DFT results

r²SCAN+rVV10 run on hexagonal CF (carbon monofluoride) [P6_3mc, #186], (0001) face finished: electron affinity at the semilocal level = 4.62 eV, ionization potential (semilocal DFT) = 7.95 eV
r²SCAN+rVV10 run on orthorhombic CsGeBr3 (cesium germanium bromide) [P2_12_12_1, #19], (101) face finished: electron affinity at the semilocal level = 2.62 eV, ionization potential (semilocal DFT) = 5.76 eV
DFT-r2SCAN run on orthorhombic Gd2MgZrO6 (110) [Ibca, #73] (remark: from the mean of two faces 1.3 eV apart) finished: electron affinity at the semilocal level = 1.58 eV, ionization potential (semilocal DFT) = 5.54 eV
r²SCAN+rVV10 run on rhombohedral Rb3Rh2I9 (01-12) [R-3c, #167] (remark: about 0.7 eV less on a face of like energy) finished: electron affinity at the semilocal level = 4.62 eV, ionization potential (semilocal DFT) = 5.91 eV
r²SCAN+rVV10 run on Zn3BeSe4 [P-43m], (110) surface finished: electron affinity at the semilocal level = 3.53 eV, ionization potential (semilocal DFT) = 6.02 eV
r²SCAN+rVV10 run on pseudowollastonite-type strontium germanate (10-1) [C2/c, #15] finished: electron affinity at the semilocal level = 3.25 eV, ionization potential (semilocal DFT) = 7.30 eV
r²SCAN+rVV10 run on monoclinic BiCuF8 (001) [P2_1/c, #14] finished: electron affinity at the semilocal level = 9.16 eV, ionization potential (semilocal DFT) = 11.01 eV
r²SCAN+rVV10 run on tetragonal CsBe2Al2SbTe4 (001) [P-42_1m, #113] finished: electron affinity at the semilocal level = -0.48 eV, ionization potential (semilocal DFT) = 1.10 eV
DFT-r2SCAN run on tetragonal Cs2Rb6K6Si4Te3F24 (001) [I-4m2, #119] (remark: about 0.5 eV less on a face of like energy) finished: electron affinity at the semilocal level = 0.82 eV, ionization potential (semilocal DFT) = 3.52 eV
r²SCAN+rVV10 run on triclinic AsP3S6 (010) [P-1, #2] finished: electron affinity at the semilocal level = 3.90 eV, ionization potential (semilocal DFT) = 5.96 eV
DFT-r2SCAN run on monoclinic CsSeH (cesium hydrogen selenide) [P2_1/m, #11], (001) face finished: electron affinity at the semilocal level = 1.40 eV, ionization potential (semilocal DFT) = 4.56 eV
r²SCAN+rVV10 run on monoclinic Cs2Ba2SrO4 (110) [C2/m, #12] (remark: the crystal distorts in a learned potential) finished: electron affinity at the semilocal level = 0.46 eV, ionization potential (semilocal DFT) = 2.10 eV
DFT-r2SCAN run on trigonal Li6TeS2 (0001) [P3_112, #151] finished: electron affinity at the semilocal level = 1.44 eV, ionization potential (semilocal DFT) = 4.56 eV
r²SCAN+rVV10 run on Mg9Zn2O10(OH)F [P2/m], (001) surface finished: electron affinity at the semilocal level = 1.02 eV, ionization potential (semilocal DFT) = 5.26 eV
r²SCAN+rVV10 run on triclinic Ni2V4MoO15 (001) [P-1, #2] finished: electron affinity at the semilocal level = 6.13 eV, ionization potential (semilocal DFT) = 7.80 eV
r²SCAN+rVV10 run on rhombohedral ZnInAsSe (11-20) [R3m, #160] finished: electron affinity at the semilocal level = 4.55 eV, ionization potential (semilocal DFT) = 5.17 eV
r²SCAN+rVV10 run on monoclinic Al4B6O15 (001) [P2_1, #4] finished: electron affinity at the semilocal level = 3.55 eV, ionization potential (semilocal DFT) = 9.22 eV
r²SCAN+rVV10 run on tetragonal ordered Cd0.5Zn0.5Se (100) [P-4m2, #115] finished: electron affinity at the semilocal level = 4.51 eV, ionization potential (semilocal DFT) = 5.87 eV
r²SCAN+rVV10 run on Li5V4O12F [P21/c], (102) surface (remark: the crystal distorts in a learned potential) finished: electron affinity at the semilocal level = 4.99 eV, ionization potential (semilocal DFT) = 7.86 eV
DFT-r2SCAN run on rhombohedral Zn2Sc2O5 (11-20) [R3m, #160] finished: electron affinity at the semilocal level = 2.31 eV, ionization potential (semilocal DFT) = 5.35 eV
r²SCAN+rVV10 run on MgZn3Te4 [I-42m], (110) surface finished: electron affinity at the semilocal level = 3.57 eV, ionization potential (semilocal DFT) = 5.58 eV
r²SCAN+rVV10 run on orthorhombic Cs2Te (cesium telluride) [Pnma, #62], (001) face (remark: edges about 0.7 eV deeper on a face of like energy) finished: electron affinity at the semilocal level = 0.65 eV, ionization potential (semilocal DFT) = 3.01 eV [experiment: Cs2Te (Pnma): electron affinity = 0.2 eV (p-type), ionisation energy = 3.5 eV (photoemission threshold, Eg + Ea)]
DFT-r2SCAN run on monazite-type neodymium arsenate (011) (remark: 4f levels left out) finished: electron affinity at the semilocal level = 2.72 eV, ionization potential (semilocal DFT) = 7.75 eV
r²SCAN+rVV10 run on monoclinic Rb4Y2CdHfO8 (20-1) [C2/m, #12] (remark: about 2.6 eV less on a face of like energy) finished: electron affinity at the semilocal level = 0.27 eV, ionization potential (semilocal DFT) = 3.78 eV